When the band of the symmetric C-H stretch of CH3 bonded to Si (3 modes per cell) at the reacting site before the step O-SiMe3* + HfCl4 → O-HfCl3* + SiMe3Cl (earlier: SiMe3(NMe2) binds at O-H and loses NMe2 as HNMe2) on SiO2(101) (α-cristobalite, 4.9 single silanols/nm²) (1.6 nm² supercell) is calculated with rev-vdW-DF2 (remark: not checked against measurements), the infrared intensity per cell for polarization perpendicular to the surface is 2.5 km/mol.
We ran r2SCAN+rVV10 on the band of the Ge-B stretch of BH2 bonded to Ge and Si (mixed with the wag of BH2 bonded to Ge and Si; bend of SiH bonded to B and two Si; the higher in wavenumber of 2 such; one mode per cell) at the reacting site after the step BH3(g) → BH2* + H* (at the two atoms of one dimer (bare Si and bare Ge)) on otherwise hydrogen-saturated 2×1 silicon (001) surface (2.4 nm² supercell) (remark: not checked against measurements; other bonds also changed, which the equation doesn't show; the product may have lower forms) and found that its infrared intensity per cell for polarization perpendicular to the surface is 0.5 km/mol.